Calculated properties

compound & symmetry & system & theory & result \\
\hline
(10$\bar{1}$2)-oriented TiZr$_2$C$_3$ surface & P$\bar{3}$m1 & - & r2SCAN & work function φ 4.18 eV \\
Nb$_3$Li$_2$O$_3$ & Pmma & - & r2SCAN & volume 11.1 A^3/atom \\
Mo$_3$Ta$_3$C & P4/nmm & NSP calculation & r2SCAN & volume 15.0 A^3/atom \\
Sc2Zr3S5 & P-6m2 & - & r2SCAN+rVV10 & calculated bandgap 0.00 eV \\